MnRhZrO5 [P21/c] by r2SCAN+U → energy of formation -2.35 eV per atom
strontium scandate (SrSc2O4) [Cmcm] by DFT-r2SCAN → energy of formation -3.62 eV per atom